DFT results

- WC (P-6m2, #187), free-standing (0001) nanofilm (thickness 0.71 nm), 5 atomic layers, W-terminated on both sides, ordered H adlayer of 6.8 atoms/nm² on the top surface, T = 300 K, transport along [11-20]: PBEsol + non-self-consistent spin-orbit coupling on rescaled r2SCAN geometries (remark: not checked against measurements) ballistic electrical conductance per unit width with a rigid -0.2 eV shift of the Fermi level 5.85 G₀/nm, ballistic electrical conductance per unit width with a rigid -0.1 eV shift of the Fermi level 6.10 G₀/nm, ballistic electrical conductance per unit width with a rigid +0.1 eV shift of the Fermi level 6.00 G₀/nm, ballistic electrical conductance per unit width with a rigid +0.2 eV shift of the Fermi level 6.09 G₀/nm
- AuAl2 (Fm-3m, #225), free-standing (110) nanofilm (thickness 1.06 nm), 5-layer slab at 300 K, current in the [001] direction: RPBE on rescaled r2SCAN geometries (remark: not checked against measurements) ballistic electrical conductance per unit width with a rigid -0.2 eV shift of the Fermi level 9.90 G₀/nm, ballistic electrical conductance per unit width with a rigid -0.1 eV shift of the Fermi level 9.82 G₀/nm, ballistic electrical conductance per unit width with a rigid +0.1 eV shift of the Fermi level 8.52 G₀/nm, ballistic electrical conductance per unit width with a rigid +0.2 eV shift of the Fermi level 7.88 G₀/nm
- PdSi (Pnma), free-standing 1.38 nm thick (010) film, 8 atomic layers, 300 K, current along [100]: PBEsol on rescaled r2SCAN geometries (remark: not checked against measurements) ballistic electrical conductance per unit width with a rigid -0.2 eV shift of the Fermi level 7.63 G₀/nm, ballistic electrical conductance per unit width with a rigid -0.1 eV shift of the Fermi level 8.34 G₀/nm, ballistic electrical conductance per unit width with a rigid +0.1 eV shift of the Fermi level 8.53 G₀/nm, ballistic electrical conductance per unit width with a rigid +0.2 eV shift of the Fermi level 9.28 G₀/nm
- MoP (P-6m2), free-standing 3.02 nm thick (0001) film, 19 atomic layers, both faces Mo-terminated, with 5.5 N atoms/nm² adsorbed in an ordered layer on the top face, 300 K, current along [1-100]: PBEsol + non-self-consistent spin-orbit coupling on rescaled r2SCAN geometries (remark: not checked against measurements) conductance per unit width in the ballistic limit 20.2 G₀/nm, ballistic conductance per unit area 0.523 ×10¹⁵ S/m², conductance per unit cross section relative to bulk in the ballistic limit 0.844, (σ/τ)/(σ/τ)_bulk at equal constant τ 0.540, ballistic conductance normalised by that of the bare film for the same transport direction 0.841
- NbP (I41md, #109), free-standing (100) nanofilm (thickness 0.67 nm), slab of 4 atomic layers, ordered H adlayer (2.6 atoms/nm²) on the top surface, 300 K, transport along [010]: r²SCAN (remark: not checked against measurements) ballistic electrical conductance per unit width with a rigid -0.2 eV shift of the Fermi level 3.21 G₀/nm, ballistic electrical conductance per unit width with a rigid -0.1 eV shift of the Fermi level 3.16 G₀/nm, ballistic electrical conductance per unit width with a rigid +0.1 eV shift of the Fermi level 3.48 G₀/nm, ballistic electrical conductance per unit width with a rigid +0.2 eV shift of the Fermi level 2.48 G₀/nm
- TaN (Fm-3m), free-standing 0.38 nm thick (111) film, 3 atomic layers, both faces Ta-terminated, 300 K, current along [10-1]: PBEsol + non-self-consistent spin-orbit coupling on rescaled r2SCAN geometries (remark: not checked against measurements) ballistic electrical conductance per unit width with a rigid -0.2 eV shift of the Fermi level 4.85 G₀/nm, ballistic electrical conductance per unit width with a rigid -0.1 eV shift of the Fermi level 5.01 G₀/nm, ballistic electrical conductance per unit width with a rigid +0.1 eV shift of the Fermi level 5.47 G₀/nm, ballistic electrical conductance per unit width with a rigid +0.2 eV shift of the Fermi level 5.61 G₀/nm
- CuAl2 (I4/mcm, #140), free-standing (100) nanofilm (thickness 1.1 nm), 11 atomic planes, both surfaces truncated at the Al plane 1.09 Å above the next Al plane, ordered array of 3.5 F adatoms per nm² on the upper surface, current in the [010] direction at 300 K: RPBE on rescaled r2SCAN geometries (remark: not checked against measurements; partly reconstructed from the ideal cut) ballistic electrical conductance per unit width with a rigid -0.2 eV shift of the Fermi level 9.88 G₀/nm, ballistic electrical conductance per unit width with a rigid -0.1 eV shift of the Fermi level 10.4 G₀/nm, ballistic electrical conductance per unit width with a rigid +0.1 eV shift of the Fermi level 10.3 G₀/nm, ballistic electrical conductance per unit width with a rigid +0.2 eV shift of the Fermi level 9.93 G₀/nm
- RuAl (Pm-3m), free-standing 1.12 nm thick (111) film, 13 atomic layers, both faces Al-terminated, with 6.5 O atoms/nm² adsorbed in an ordered layer on the top face, 300 K, current along [10-1]: r²SCAN (remark: not checked against measurements) ballistic electrical conductance per unit width with a rigid -0.2 eV shift of the Fermi level 12.1 G₀/nm, ballistic electrical conductance per unit width with a rigid -0.1 eV shift of the Fermi level 11.8 G₀/nm, ballistic electrical conductance per unit width with a rigid +0.1 eV shift of the Fermi level 9.95 G₀/nm, ballistic electrical conductance per unit width with a rigid +0.2 eV shift of the Fermi level 9.34 G₀/nm
- NbSi2 (P6222, #180), free-standing (10-10) nanofilm (thickness 1.62 nm), 23-layer slab, Si-terminated on both sides, outermost Si–Si interlayer spacing 0.66 Å before relaxation, transport along [1-210] at 300 K: r²SCAN (remark: not checked against measurements) ballistic electrical conductance per unit width with a rigid -0.2 eV shift of the Fermi level 5.13 G₀/nm, ballistic electrical conductance per unit width with a rigid -0.1 eV shift of the Fermi level 4.53 G₀/nm, ballistic electrical conductance per unit width with a rigid +0.1 eV shift of the Fermi level 3.83 G₀/nm, ballistic electrical conductance per unit width with a rigid +0.2 eV shift of the Fermi level 4.19 G₀/nm
- Al3Hf (I4/mmm, #139), free-standing (112) nanofilm (thickness 3.05 nm), D0₂₂ structure, 13 atomic layers, 300 K, current along [11-1]: PBEsol on rescaled r2SCAN geometries (remark: not checked against measurements) conductance per unit width in the ballistic limit 13.1 G₀/nm, ballistic conductance per unit area 0.333 ×10¹⁵ S/m², conductance per unit cross section relative to bulk in the ballistic limit 0.687, (σ/τ)/(σ/τ)_bulk at equal constant τ 0.466
- Pt2Si (I4/mmm), free-standing 0.4 nm thick (001) film, 3 atomic layers, both faces Si-terminated, 300 K, current along [110]: PBEsol + non-self-consistent spin-orbit coupling on rescaled r2SCAN geometries (remark: not checked against measurements) conductance per unit width in the ballistic limit 1.51 G₀/nm, ballistic conductance per unit area 0.295 ×10¹⁵ S/m², conductance per unit cross section relative to bulk in the ballistic limit 0.573, (σ/τ)/(σ/τ)_bulk at equal constant τ 0.392
- ZrN (Fm-3m, #225), free-standing (100) nanofilm (thickness 0.23 nm), conduction along [001] at 300 K, thickness of 1 atomic plane: RPBE on rescaled r2SCAN geometries (remark: not checked against measurements; functionals differ widely on its moments) ballistic electrical conductance per unit width with a rigid -0.2 eV shift of the Fermi level 2.67 G₀/nm, ballistic electrical conductance per unit width with a rigid -0.1 eV shift of the Fermi level 3.15 G₀/nm, ballistic electrical conductance per unit width with a rigid +0.1 eV shift of the Fermi level 3.60 G₀/nm, ballistic electrical conductance per unit width with a rigid +0.2 eV shift of the Fermi level 4.09 G₀/nm
- HfSi2 (Cmcm, #63), free-standing (010) nanofilm (thickness 3.16 nm), 21-atomic-layer slab, both surfaces Si-terminated, unrelaxed spacing of 2.10 Å to the subsurface Hf layer, T = 300 K, transport along [100]: PBEsol on rescaled r2SCAN geometries (remark: not checked against measurements) conductance per unit width in the ballistic limit 14.9 G₀/nm, ballistic conductance per unit area 0.369 ×10¹⁵ S/m², conductance per unit cross section relative to bulk in the ballistic limit 0.983, (σ/τ)/(σ/τ)_bulk at equal constant τ 0.833
- ZrSi2 (Cmcm, #63), free-standing (110) nanofilm (thickness 0.48 nm), 8-layer slab, Si-terminated on both sides, outermost Si–Si interlayer spacing 0.37 Å before relaxation, transport along [001] at 300 K: RPBE on rescaled r2SCAN geometries (remark: not checked against measurements; partly reconstructed from the ideal cut) conductance per unit width in the ballistic limit 3.03 G₀/nm, ballistic conductance per unit area 0.489 ×10¹⁵ S/m², conductance per unit cross section relative to bulk in the ballistic limit 1.28, (σ/τ)/(σ/τ)_bulk at equal constant τ 1.09
- TaSi2 (P6222, #180), free-standing (10-10) nanofilm (thickness 0.78 nm), 11-layer slab, Si-terminated on both sides, outermost Si–Si interlayer spacing 0.66 Å before relaxation, transport along [0001] at 300 K: PBEsol + non-self-consistent spin-orbit coupling on rescaled r2SCAN geometries (remark: not checked against measurements) ballistic electrical conductance per unit width with a rigid -0.2 eV shift of the Fermi level 4.41 G₀/nm, ballistic electrical conductance per unit width with a rigid -0.1 eV shift of the Fermi level 3.75 G₀/nm, ballistic electrical conductance per unit width with a rigid +0.1 eV shift of the Fermi level 3.72 G₀/nm, ballistic electrical conductance per unit width with a rigid +0.2 eV shift of the Fermi level 3.18 G₀/nm
- Os (P63/mmc, #194), free-standing (0001) nanofilm (thickness 0.65 nm), slab of 3 atomic layers, ordered F adlayer (7.7 atoms/nm²) on the top surface, 300 K, transport along [11-20]: PBEsol + non-self-consistent spin-orbit coupling on rescaled r2SCAN geometries (remark: not checked against measurements) ballistic electrical conductance per unit width with a rigid -0.2 eV shift of the Fermi level 8.21 G₀/nm, ballistic electrical conductance per unit width with a rigid -0.1 eV shift of the Fermi level 7.82 G₀/nm, ballistic electrical conductance per unit width with a rigid +0.1 eV shift of the Fermi level 8.46 G₀/nm, ballistic electrical conductance per unit width with a rigid +0.2 eV shift of the Fermi level 8.97 G₀/nm
- MoSi2 (I4/mmm, #139), free-standing (110) nanofilm (thickness 1.13 nm), slab of 5 atomic layers, ordered Cl adlayer (5.6 atoms/nm²) on the top surface, 300 K, transport along [1-1-1]: PBEsol on rescaled r2SCAN geometries (remark: not checked against measurements) ballistic electrical conductance per unit width with a rigid -0.2 eV shift of the Fermi level 5.72 G₀/nm, ballistic electrical conductance per unit width with a rigid -0.1 eV shift of the Fermi level 5.39 G₀/nm, ballistic electrical conductance per unit width with a rigid +0.1 eV shift of the Fermi level 5.71 G₀/nm, ballistic electrical conductance per unit width with a rigid +0.2 eV shift of the Fermi level 5.28 G₀/nm
- W2N (I41/amd), free-standing 0.21 nm thick (100) film, 1 atomic layer, 300 K, current along [010]: RPBE on rescaled r2SCAN geometries (remark: not checked against measurements) ballistic electrical conductance per unit width with a rigid -0.2 eV shift of the Fermi level 2.11 G₀/nm, ballistic electrical conductance per unit width with a rigid -0.1 eV shift of the Fermi level 1.98 G₀/nm, ballistic electrical conductance per unit width with a rigid +0.1 eV shift of the Fermi level 2.22 G₀/nm, ballistic electrical conductance per unit width with a rigid +0.2 eV shift of the Fermi level 1.87 G₀/nm
- PtAl2 (Fm-3m, #225), free-standing (100) nanofilm (thickness 1.67 nm), 11 atomic layers, Al-terminated on both sides, T = 300 K, transport along [011]: r²SCAN (remark: not checked against measurements) conductance per unit width in the ballistic limit 16.3 G₀/nm, ballistic conductance per unit area 0.754 ×10¹⁵ S/m², conductance per unit cross section relative to bulk in the ballistic limit 0.847, (σ/τ)/(σ/τ)_bulk at equal constant τ 0.784
- Al2Sc (Fd-3m, #227), free-standing (110) nanofilm (thickness 1.16 nm), 9 atomic layers, Al-terminated on both sides, T = 300 K, transport along [001]: PBEsol on rescaled r2SCAN geometries (remark: not checked against measurements) ballistic electrical conductance per unit width with a rigid -0.2 eV shift of the Fermi level 8.43 G₀/nm, ballistic electrical conductance per unit width with a rigid -0.1 eV shift of the Fermi level 7.52 G₀/nm, ballistic electrical conductance per unit width with a rigid +0.1 eV shift of the Fermi level 4.72 G₀/nm, ballistic electrical conductance per unit width with a rigid +0.2 eV shift of the Fermi level 6.12 G₀/nm
- TiSi2 (Fddd), free-standing 1.07 nm thick (001) film, with a the shortest axis and c the longest, 5 atomic layers, with 5.1 Cl atoms/nm² adsorbed in an ordered layer on the top face, 300 K, current along [100]: PBEsol on rescaled r2SCAN geometries (remark: not checked against measurements) ballistic electrical conductance per unit width with a rigid -0.2 eV shift of the Fermi level 6.91 G₀/nm, ballistic electrical conductance per unit width with a rigid -0.1 eV shift of the Fermi level 6.02 G₀/nm, ballistic electrical conductance per unit width with a rigid +0.1 eV shift of the Fermi level 5.58 G₀/nm, ballistic electrical conductance per unit width with a rigid +0.2 eV shift of the Fermi level 6.60 G₀/nm
- IrAl (Pm-3m, #221), free-standing (110) nanofilm (thickness 5.08 nm), 24-layer slab at 300 K, current in the [1-10] direction: PBEsol + non-self-consistent spin-orbit coupling on rescaled r2SCAN geometries (remark: not checked against measurements) ballistic electrical conductance per unit width with a rigid -0.2 eV shift of the Fermi level 15.7 G₀/nm, ballistic electrical conductance per unit width with a rigid -0.1 eV shift of the Fermi level 16.0 G₀/nm, ballistic electrical conductance per unit width with a rigid +0.1 eV shift of the Fermi level 18.0 G₀/nm, ballistic electrical conductance per unit width with a rigid +0.2 eV shift of the Fermi level 21.1 G₀/nm
- Cu2Al3 (P-3m1, #164), free-standing (0001) nanofilm (thickness 2 nm), 20-atomic-layer slab, both surfaces Al-terminated, unrelaxed spacing of 0.95 Å to the subsurface Cu layer, T = 300 K, transport along [1-100]: RPBE on rescaled r2SCAN geometries (remark: not checked against measurements; run without spin, though it may be magnetic) ballistic electrical conductance per unit width with a rigid -0.2 eV shift of the Fermi level 16.1 G₀/nm, ballistic electrical conductance per unit width with a rigid -0.1 eV shift of the Fermi level 15.5 G₀/nm, ballistic electrical conductance per unit width with a rigid +0.1 eV shift of the Fermi level 15.8 G₀/nm, ballistic electrical conductance per unit width with a rigid +0.2 eV shift of the Fermi level 16.0 G₀/nm
- Al3Ir (P63/mmc), free-standing 1.94 nm thick (10-10) film, 16 atomic layers, both faces Al-terminated, 300 K, current along [1-210]: RPBE on rescaled r2SCAN geometries (remark: not checked against measurements; partly reconstructed from the ideal cut) conductance per unit width in the ballistic limit 9.26 G₀/nm, ballistic conductance per unit area 0.365 ×10¹⁵ S/m², conductance per unit cross section relative to bulk in the ballistic limit 1.41, (σ/τ)/(σ/τ)_bulk at equal constant τ 1.39
- NbAs (I41md), free-standing 1.13 nm thick (112) film, 10 atomic layers, unlike faces with the top one Nb-terminated, with 3.2 Cl atoms/nm² adsorbed in an ordered layer on the top face, 300 K, current along [1-10]: RPBE on rescaled r2SCAN geometries (remark: not checked against measurements; functionals differ widely on its moments; another spin state competes) conductance per unit width in the ballistic limit 2.07 G₀/nm, ballistic conductance per unit area 0.141 ×10¹⁵ S/m², conductance per unit cross section relative to bulk in the ballistic limit 2.34, (σ/τ)/(σ/τ)_bulk at equal constant τ 0.784, majority-spin fraction of the ballistic conductance 61 %, ballistic conductance normalised by that of the bare film for the same transport direction 1.06
- OsSi (Pm-3m, #221), free-standing (110) nanofilm (thickness 0.42 nm), 2-layer slab at 300 K, current in the [001] direction: PBEsol on rescaled r2SCAN geometries (remark: not checked against measurements) ballistic electrical conductance per unit width with a rigid -0.2 eV shift of the Fermi level 6.07 G₀/nm, ballistic electrical conductance per unit width with a rigid -0.1 eV shift of the Fermi level 5.48 G₀/nm, ballistic electrical conductance per unit width with a rigid +0.1 eV shift of the Fermi level 6.00 G₀/nm, ballistic electrical conductance per unit width with a rigid +0.2 eV shift of the Fermi level 6.24 G₀/nm
- ScAl (Pm-3m, #221), free-standing (110) nanofilm (thickness 4.06 nm), 17-layer slab at 300 K, current in the [001] direction: PBEsol on rescaled r2SCAN geometries (remark: not checked against measurements) conductance per unit width in the ballistic limit 18.9 G₀/nm, ballistic conductance per unit area 0.365 ×10¹⁵ S/m², conductance per unit cross section relative to bulk in the ballistic limit 0.980, (σ/τ)/(σ/τ)_bulk at equal constant τ 0.888
- HfN (Fm-3m, #225), free-standing (100) nanofilm (thickness 0.45 nm), 2-layer slab at 300 K, current in the [011] direction: r²SCAN (remark: not checked against measurements) conductance per unit width in the ballistic limit 7.66 G₀/nm, ballistic conductance per unit area 1.32 ×10¹⁵ S/m², conductance per unit cross section relative to bulk in the ballistic limit 1.14, (σ/τ)/(σ/τ)_bulk at equal constant τ 0.815
- Ru2Al3 (I4/mmm), free-standing 1.09 nm thick (110) film, 5 atomic layers, 300 K, current along [1-10]: PBEsol on rescaled r2SCAN geometries (remark: not checked against measurements) ballistic electrical conductance per unit width with a rigid -0.2 eV shift of the Fermi level 7.36 G₀/nm, ballistic electrical conductance per unit width with a rigid -0.1 eV shift of the Fermi level 6.16 G₀/nm, ballistic electrical conductance per unit width with a rigid +0.1 eV shift of the Fermi level 5.70 G₀/nm, ballistic electrical conductance per unit width with a rigid +0.2 eV shift of the Fermi level 4.94 G₀/nm
- TaP (I41md, #109), free-standing (001) nanofilm (thickness 2.85 nm), asymmetric slab of 20 atomic layers, Ta-terminated top surface, 300 K, transport along the higher-conductivity in-plane <100> direction: r²SCAN (remark: not checked against measurements; magnetic here, unlike the bulk, perhaps spuriously; functionals differ widely on its moments) conductance per unit width in the ballistic limit 8.55 G₀/nm, ballistic conductance per unit area 0.233 ×10¹⁵ S/m², conductance per unit cross section relative to bulk in the ballistic limit 4.55, (σ/τ)/(σ/τ)_bulk at equal constant τ 3.50, majority-spin fraction of the ballistic conductance 49 %
- Pt2Al3 (P-3m1, #164), free-standing (01-12) nanofilm (thickness 0.85 nm), 12-layer slab at 300 K, current in the [2-1-10] direction: r²SCAN (remark: not checked against measurements) conductance per unit width in the ballistic limit 5.85 G₀/nm, ballistic conductance per unit area 0.537 ×10¹⁵ S/m², conductance per unit cross section relative to bulk in the ballistic limit 1.11, (σ/τ)/(σ/τ)_bulk at equal constant τ 0.709
- Re (P63/mmc), free-standing 1.19 nm thick (10-10) film, 10 atomic layers, both faces Re-terminated and cut 0.80 Å above the next layer, 300 K, current along [1-210]: r²SCAN (remark: not checked against measurements) ballistic electrical conductance per unit width with a rigid -0.2 eV shift of the Fermi level 18.7 G₀/nm, ballistic electrical conductance per unit width with a rigid -0.1 eV shift of the Fermi level 18.6 G₀/nm, ballistic electrical conductance per unit width with a rigid +0.1 eV shift of the Fermi level 16.5 G₀/nm, ballistic electrical conductance per unit width with a rigid +0.2 eV shift of the Fermi level 17.0 G₀/nm